Simulation summary

| compound | space group | case | measured | functional | remark | vacuum work function [eV] |
|---|---|---|---|---|---|---|
| orthorhombic BaSi (001) | Cmcm, no. 63 | slab thickness = 16.4 Å | - | PBE | - | 2.44 |
| WC-type NbN (11-20) | - | slab thickness = 8.8 Å | NbN (phase not stated): work function = 3.92 eV | PBEsol | - | 4.15 |
| PdAg2 | - | (001) film, about 9 Å thick ({110} on the underlying cubic axes), with Cu for the outermost Ag | - | PBE | - | 4.66 |
| 4H-Ag (0001) | P6<sub>3</sub>/mmc, no. 194 | slab thickness = 4.7 Å | Ag (phase not stated): work function = 4.26 eV (polycrystal, not well substantiated, photoelectric) | PW91 | - | 4.59 |
| orthorhombic NiGe (100) | - | slab thickness = 13.5 Å | - | PBE | - | 4.59 |
| monoclinic CSi<sub>4</sub> (010) | C2/m, no. 12 | slab thickness = 7.0 Å | - | PBEsol | - | 4.64 |
| ZrGe2 | Cmcm | (001) surface, 3.8 Å film | - | PBE | - | 4.04 |
| orthorhombic RuOCl<sub>2</sub> | Immm, no. 71 | 2D sheet, 2 layers thick | - | PBE+D3(BJ) | - | 5.69 |
| B2 ScRu | Pm-3m | (110) surface, 13.6 Å film | - | r2SCAN | - | 4.15 |
| PtSn4-type IrSn<sub>4</sub> (001) | - | slab thickness = 6.3 Å | - | r2SCAN+SOC | - | 4.28 |
| Fe3Ga | - | (110) film, about 8 Å thick | - | PBEsol | - | 4.81 |
| Pt<sub>4</sub>S<sub>4</sub>TeSe<sub>3</sub> | - | gallium substituting for platinum (next to 3 S and 3 Se) in a sheet, 25% Ga substitution | - | LDA | doubtful | 6.34 |
| tetragonal RuAl<sub>2</sub> (110) | I4/mmm, no. 139 | slab thickness = 13.4 Å | - | rSCAN | - | 4.50 |
| orthorhombic WRuO<sub>4</sub> (010) | Cmmm, no. 65 | slab thickness = 10.2 Å | - | PBEsol | - | 5.20 |
| HfW2CrN2 | P4mm | (110) surface, 6.4 Å film | - | LDA | doubtful | 4.13 |
| tetragonal In<sub>2</sub>SbBi | P4mm, no. 99 | 2D sheet, 2 layers thick | - | PBEsol+D3 | - | 4.56 |